Calculated properties

When the cleavage of the Al–As bond by aqueous OH⁻ in the AlCl2(H2O)-AsH2 cluster model of AlAs (3 additional explicit water molecules, 1 M etchant, hydrolysis) is calculated with ωB97M-V/SMD//B3LYP-D4 (remark: this method missed its lab check; in ωB97M-V/SMD it lies below a neighboring minimum, so is no barrier from that side; includes the metal's uptake of water; the metal may hold too few waters), the Gibbs energy of the second transition state relative to the separated reactants (H transfer, 25 °C) is -66.8 kJ/mol.
We ran ωB97M-V/C-PCM//B3LYP-D4 on H3PO4-induced splitting of Sn(OH)-OSnOH (SnO model cluster) at its Sn–O bond under aqueous conditions (3 additional explicit H₂O, etchant at 1 mol L⁻¹, path starting with binding of the new group at the metal center) (remark: this method missed its lab check; no saddle was found, so a constrained structure stands in for it; includes the metal's uptake of water; the metal may hold too few waters; forms with a further bridge, which can be much lower, were left out) and found that its Gibbs energy of the second transition state relative to the separated reactants (Sn-O breaks, 25 °C) is -93.1 kJ/mol.
We ran DLPNO-CCSD(T)/CBS//B3LYP-D4 plus ωB97M-V/SMD solvation on the cleavage of the Si–O bond by aqueous HF2⁻ in the Si(OSiH3)(OH)2-OSiH3 cluster model of SiO2 (plus 2 explicit H2O, etchant conc. 1 M, proceeding associatively) (remark: this method missed its lab check; in ωB97M-V/SMD it lies below a neighboring minimum, so is no barrier from that side) and found that its Gibbs energy of the second transition state relative to the separated reactants (H transfer, 25 °C) is 35.0 kJ/mol.
We ran LC-ωPBE-D3(BJ)/SMD//B3LYP-D4 on the aqueous cleavage of the Si-Cl bond of Si(SiH3)3-Cl (a cluster model of silicon after a halogen's etch) by HF2⁻ (1 further explicit water, etchant at 1 mol/L, associative path) (remark: this method missed its lab check; no saddle was found, so a constrained structure stands in for it; with so few waters the separated reactants lie too high, so the etchant seems too reactive) and found that its Gibbs energy of the second transition state relative to the separated reactants (Si-Cl breaks, 25 °C) is 2.5 kJ/mol.